Simulation summary

* hexagonal RuBr3 (P63/mcm), neutral vacancy on the ruthenium sublattice, under +1.2% of biaxial strain in the (0001) plane, 24-atom cell: PW91 (remark: doubtful) near-Fermi-level density of states (DOS, window half-width ≈ 0.4 eV) 0.858 states/eV per atom
* tetragonal MgMnN2 (I-42d), magnesium-site lithium, 25% Li: r²SCAN (remark: doubtful) near-Fermi-level density of states (DOS, window half-width ≈ 0.4 eV) 0.544 states/eV per atom
* tetragonal CaSnPb2 (P4/mmm), calcium-site strontium, 25% Sr: PBEsol near-Fermi-level density of states (DOS, window half-width ≈ 0.4 eV) 0.408 states/eV per atom
* rocksalt HfN (Fm-3m), neutral vacancy on the nitrogen sublattice, 32-atom cell: r²SCAN near-Fermi-level density of states (DOS, window half-width ≈ 0.4 eV) 0.293 states/eV per atom
* trigonal Ta2Se3S (P3m1): LDA (VWN) near-Fermi-level density of states (DOS, window half-width ≈ 0.4 eV) 0.475 states/eV per atom
* trigonal ZrTaNb2N4 (P3m1), tantalum-site titanium, 1 in 4: PBEsol near-Fermi-level density of states (DOS, window half-width ≈ 0.4 eV) 0.273 states/eV per atom
* YRu3AlSi (P-6m2), neutral Ru-on-Al antisite, 36-atom cell: PBE near-Fermi-level density of states (DOS, window half-width ≈ 0.4 eV) 0.933 states/eV per atom
* trigonal MoN (P3m1), neutral vacancy on the molybdenum sublattice, 36-atom cell: LDA near-Fermi-level density of states (DOS, window half-width ≈ 0.4 eV) 0.445 states/eV per atom
* rhombohedral NbSTe (R3m): r2SCAN+D3(BJ)-ATM (remark: doubtful) near-Fermi-level density of states (DOS, window half-width ≈ 0.4 eV) 0.715 states/eV per atom
* hexagonal FePtAs (P-62m): PBEsol near-Fermi-level density of states (DOS, window half-width ≈ 0.4 eV) 1.008 states/eV per atom, degree of spin polarisation around EF -59.04 %, largest single-site spin moment (m_max) 2.602 μ_B
* monoclinic Pt3CoSi4 (Cm): PBEsol near-Fermi-level density of states (DOS, window half-width ≈ 0.4 eV) 0.256 states/eV per atom
* trigonal TaWS2Se2 (P3m1), sulfur-site phosphorus (next to 3 Ta), 12.5% P: PBE+D3(BJ) near-Fermi-level density of states (DOS, window half-width ≈ 0.4 eV) 0.362 states/eV per atom
* WAl5 (P6322), In substituting for Al (site 2 of 3), 1 in 30: PBE near-Fermi-level density of states (DOS, window half-width ≈ 0.4 eV) 0.194 states/eV per atom
* hexagonal LaRu3Si2 (P6/mmm), silicon-site antimony, 25% Sb: PBEsol (remark: doubtful: the average over energy may be far from the value at the Fermi level itself, and can even change the other way) near-Fermi-level density of states (DOS, window half-width ≈ 0.4 eV) 0.819 states/eV per atom
* La9Pd2Pt4 (P1): PBEsol near-Fermi-level density of states (DOS, window half-width ≈ 0.4 eV) 0.979 states/eV per atom, enthalpy of mixing ΔH_mix from the R-3 end members La3Pt2 and La3Pd2 -1.973 meV atom⁻¹
* trigonal IrAl (P3m1), under -3% of biaxial strain in the (0001) plane: r²SCAN near-Fermi-level density of states (DOS, window half-width ≈ 0.4 eV) 0.488 states/eV per atom
* hexagonal NbMoN2 (P-6m2), molybdenum-site titanium, 1 in 9: PBEsol near-Fermi-level density of states (DOS, window half-width ≈ 0.4 eV) 0.387 states/eV per atom
* orthorhombic V3GeN (Cmcm): r²SCAN near-Fermi-level density of states (DOS, window half-width ≈ 0.4 eV) 0.727 states/eV per atom
* Hf3NbO8 (I-42m): PBE (remark: doubtful) near-Fermi-level density of states (DOS, window half-width ≈ 0.4 eV) 0.338 states/eV per atom
* rhombohedral ZrTiN2 (R-3m): PBE near-Fermi-level density of states (DOS, window half-width ≈ 0.4 eV) 0.383 states/eV per atom
* rhombohedral MoW2N3 (R32), neutral vacancy on the molybdenum sublattice, 24-atom cell: r²SCAN near-Fermi-level density of states (DOS, window half-width ≈ 0.4 eV) 0.410 states/eV per atom
* monoclinic ZrSi2 (C2/c), zirconium-site yttrium, 1 in 10: PBEsol near-Fermi-level density of states (DOS, window half-width ≈ 0.4 eV) 0.220 states/eV per atom
* tetragonal MnFeCo3Ni3 (P4mm), cobalt-site iridium (next to 4 Co, 4 Mn and 4 Ni), 8.33% Ir: PBE near-Fermi-level density of states (DOS, window half-width ≈ 0.4 eV) 1.098 states/eV per atom, degree of spin polarisation around EF -10.55 %, net spin magnetic moment per cell 43.89 μ_B, largest single-site spin moment (m_max) 2.663 μ_B
* trigonal TaSnSe4 (P-3m1): rev-vdW-DF2 near-Fermi-level density of states (DOS, window half-width ≈ 0.4 eV) 0.324 states/eV per atom
* AuCu3Sn4 (P2/m), neutral Sn-on-Cu antisite (site 1 of 3), 32-atom cell: PBE near-Fermi-level density of states (DOS, window half-width ≈ 0.4 eV) 0.369 states/eV per atom
* tetragonal Ru2Co3Si5 (P4/mmm), cobalt-site gallium (14-fold site), 1 in 12: PBEsol near-Fermi-level density of states (DOS, window half-width ≈ 0.4 eV) 0.466 states/eV per atom
* tetragonal HfC (I4/mmm), carbon-site phosphorus, under +1% of biaxial strain in the (001) plane, 25% P: LDA near-Fermi-level density of states (DOS, window half-width ≈ 0.4 eV) 0.213 states/eV per atom
* monoclinic HfTiGeSi3 (C2), germanium-site antimony, 16.7% Sb: SCAN near-Fermi-level density of states (DOS, window half-width ≈ 0.4 eV) 0.309 states/eV per atom
* monoclinic Zr4Ti2NbMoSi8 (Cm): PBEsol near-Fermi-level density of states (DOS, window half-width ≈ 0.4 eV) 0.488 states/eV per atom
* Sn2S2SeTe (P3m1): LDA near-Fermi-level density of states (DOS, window half-width ≈ 0.4 eV) 0.267 states/eV per atom
* hexagonal NbSiC2 (P63mc): PW91 near-Fermi-level density of states (DOS, window half-width ≈ 0.4 eV) 0.412 states/eV per atom
* orthorhombic Cu6AlSn (Pmm2), neutral vacancy on the copper sublattice (site 1 of 4), 32-atom cell: PBE near-Fermi-level density of states (DOS, window half-width ≈ 0.4 eV) 0.295 states/eV per atom